DFT results

## Ga3AlAs4 in Pmm2, +2% biaxial strain in the (100) plane, other dimensions held
PET-OMAD-S (machine-learned potential) results
lowest optical-branch frequency at the BZ center (negative for an imaginary mode): 68.77 1/cm

## Ag₂Ga in P6̄2m, #189, +1% biaxial strain in (0001), no Poisson relaxation
PET-OMat-S (machine-learned potential) results
energy difference ΔE with respect to the unstrained lattice: 1.984 meV atom⁻¹
mean in-plane stress (negative in compression): 1.792 GPa

## In3GaSe4 in P3m1, -2% biaxial strain in the (0001) plane
PET-OMat-S+D3(BJ) (machine-learned potential) results
energy difference ΔE with respect to the unstrained lattice: 6.193 meV atom⁻¹
mean in-plane stress (negative in compression): -1.829 GPa

## Rb₂CsScF₆ in I4/m, #87, biaxially strained by +1.2% in the (110) plane
DFT (PBEsol) results
computed bandgap energy: 5.97 eV

## boron arsenide in P6₃/mmc, #194
rVV10 results
formation energy from the elements: 0.38 eV per atom

## B2NP in P-4m2
PW91 results
formation energy from the elements: -0.45 eV per atom

## WTiV₂Si₄ in Pmm2, #25, biaxially strained by -1.5% in the (100) plane
MACE-MPA-0 (machine-learned potential) results
energy difference ΔE with respect to the unstrained lattice: 2.717 meV atom⁻¹
mean in-plane stress (negative in compression): -0.694 GPa

## MnFePtNi₉ in P4mm, #99, [001], [110] shear strain component = +1.5%
SevenNet-0 (machine-learned potential) results
energy difference ΔE with respect to the unstrained lattice: 0.713 meV atom⁻¹
shear stress σs: 1.326 GPa